formula  symmetry  system  method  remark  result  measured
Y2ScAlO6  No. 148  (11-20) slab, 5.5 Å slab  DFT (LDA)  doubtful: it includes the strain energy of another functional's geometry  surface energy 1.37 J/m2  -
CsOs2O6  I41/amd  -  DFT (PBE)  -  density of states within about 0.4 eV of the Fermi level 0.589 states/eV per atom  -
K4PtNiH4  P4/mmm  -  HSEsol  -  theoretical widest gap near the Fermi level 0.620 eV; theoretical gap between filled and empty levels 0.620 eV  -
ordered In0.4Ga0.4Al0.2As0.6P0.4  No. 8  -  SevenNet-l3i5 (machine-learned potential)  -  volume 24.6 Å³/atom  -
bcc Fe  Im-3m  -  DFT (PBEsol)  -  density of states within about 0.4 eV of the Fermi level 0.932 states/eV per atom; spin polarisation near the Fermi level 34.91 %; largest spin moment on one atom 2.088 μB  ordered moment = 2.18 μB (for Fe, spin moment, 3d plus 4s, neutron diffraction)
NaPd3O4  No. 223  Hf-for-Na substitution (Hf_Na), sublattice concentration 1/4  RPBE  doubtful: it includes the strain energy of another functional's geometry  substitution energy -6.20 eV  -
ordered Ge0.5Si0.5O2  No. 109  (110) slab, 4.3 Å slab  DFT (PBEsol)  -  theoretical band gap 3.22 eV  -
HfTiTaN3  No. 156  (11-20) slab, 6.1 Å slab  DFT (LDA)  -  mean distance to the nearest neighbour 2.033 Å; distance between the film's outermost nuclei 4.644 Å; shortest distance between two atoms 1.940 Å  -